PBEsol+DMFT run on Fe3Ni3Zn2C2 (space group Fmmm) finished: calculated Eg = 0.00 eV